Simulation summary

formula	space group	method	result
Sc2MnPtC (scandium manganese platinum carbide)	P4/mmm, tetragonal	r2SCAN	L* 70; a* 3; b* coordinate in CIELAB colour space 1; C* 4
AgNa2Br2Cl	I4/mmm, tetragonal	r2SCAN+rVV10	calculated Eg (direct) 3.93 eV
ordered Ta0.5Nb1.5GaB	P3m1, trigonal	r2SCAN	dNN(Nb–B) 2.23 angstrom; dNN(Ta–B) 2.23 angstrom; dNN(Nb–Ga) 2.82 angstrom
VGeAs	P4/nmm, tetragonal	r2SCAN	V-site Vzz -4.84 ×10²¹ V/m²; vanadium electric field gradient (EFG) asymmetry parameter 0.00; magnitude of the V quadrupole coupling constant 6.08 MHz; highest nuclear quadrupole resonance frequency of vanadium 1.30 MHz; Ge-site Vzz -9.84 ×10²¹ V/m²; germanium electric field gradient (EFG) asymmetry parameter 0.00
Y2Ni3AlGe4	P-4m2	r2SCAN	average QTAIM atomic volume of Y 15.1 Å³; average QTAIM atomic volume of Ni 15.0 Å³; average QTAIM atomic volume of Al 7.9 Å³; average QTAIM atomic volume of Ge 20.1 Å³
In2TaNb2S6	R32	r2SCAN+rVV10	400–700 nm absorption cross section per volume of a sphere in water in the small-particle limit 8.8 μm²/μm³; 700–1350 nm absorption cross section per volume of a sphere in water in the small-particle limit 2.4 μm²/μm³
intermetallic Fe2Ni6Ga	C2/m, monoclinic	r2SCAN	average partial charge on iron by Bader partitioning 0.45 e; average partial charge on nickel by Bader partitioning -0.19 e; average partial charge on gallium by Bader partitioning 0.26 e
Heusler ScPd2Al	Fm-3m	r2SCAN	K0 143 GPa